When WF6 + 1,3-CHD thermal ALD of W on an W(110) substrate (doses: 10 Pa for 2 s then 100 Pa for 10 s, with 5 s purges, chd: 1,3-cyclohexadiene) is calculated with a mean-field microkinetic model on rev-vdW-DF2 (worse than guessing on published processes) (remark: this model missed its lab check; no growth of W, with solid WC favoured; that may be false, as this functional puts deposition too far uphill), the net growth per cycle of tungsten at a deposition temperature of 100 °C is 0.00 atoms/nm².